Simulation summary

crystal  space group  system  method  near-Fermi-level density of states (DOS, window half-width ≈ 0.4 eV) [states/eV per atom]
RhZn2Al6  P31m  neutral Al monovacancy (13-fold site), simulation box of 27 atoms  HISS  0.287